Computed values

According to r2SCAN, tetragonal La$_2$Ni$_3$AlGe$_4$ [P$\bar{4}$m2, #115] has a CIE 1976 lightness of 73, a CIELAB a* of 1, a CIELAB b* of -1 and a C* of 1.

According to r2SCAN, orthorhombic MgAu$_2$Al$_3$ [Pmc2$_1$, #26] has a CIE 1976 lightness of 84, a CIELAB a* of 1, a CIELAB b* of -2 and a C* of 2.

At the r2SCAN level, TiPd12Sn3 [P4/mmm] shows a CIE 1976 lightness of 85, a CIELAB a* of -2, a CIELAB b* of 5 and a C* of 5.

At the r2SCAN+rVV10 level, Cu2InGeTe4 [I-42m] shows a CIE 1976 lightness of 64, a CIELAB a* of 2, a CIELAB b* of -4 and a C* of 4.

At the r2SCAN level, HfTiPd [P4/mmm] shows a CIE 1976 lightness of 82, a CIELAB a* of 3, a CIELAB b* of -1 and a C* of 3.

At the r2SCAN level, La3Rh2Ga3 [P-62m] shows a CIE 1976 lightness of 80, a CIELAB a* of -2, a CIELAB b* of 8 and a C* of 8.

At the r2SCAN level, PtCuSb [Cmce] shows a CIE 1976 lightness of 82, a CIELAB a* of 1, a CIELAB b* of 6 and a C* of 6.

At the r2SCAN+rVV10 level, BaZr4Te8 [R-3m] shows a CIE 1976 lightness of 54, a CIELAB a* of 13, a CIELAB b* of 0.00 and a C* of 13.